We ran PET-OMat-S (machine-learned potential) on HfNbMnFe (F-43m) and found that its lowest optical phonon at the zone centre (negative if imaginary) is 190.0 cm⁻¹.
When IrPdSi2 (Pmc21, orthorhombic) is calculated with MACE-MPA-0 (machine-learned potential), the lowest optical phonon at the zone centre (negative if imaginary) is 67.17 cm⁻¹.
We ran optB88-vdW on AlCu2Sr2 (R-3m, rhombohedral) (-1.2% (0001) biaxial strain) and found that its density of states within about 0.2 eV of the Fermi level is 0.668 states/eV per atom.
When Pb3In4O9 (R32) (on the lattice of Ba3In4O9) is calculated with r2SCAN, the electron effective mass is 0.68 electron masses.
We ran PBEsol on Sr2Co3O5 (Cmmm) (remark: doubtful) and found that its formation energy is -1.65 eV per atom.
We ran HSE06+D3(BJ) on ReS6Se2V3 (Imm2, orthorhombic) (using the Ta3ReS6Se2 cell parameters) and found that its largest spin moment on one atom is 1.238 μB.
We ran r2SCAN on N6ScTi5 (C2/m, monoclinic) (external pressure of 4 GPa) and found that its calculated band gap is 0.00 eV.
When Te3W (Cmcm, orthorhombic) (using the NbTe3 cell parameters) is calculated with r2SCAN, the density of states within about 0.2 eV of the Fermi level is 0.472 states/eV per atom.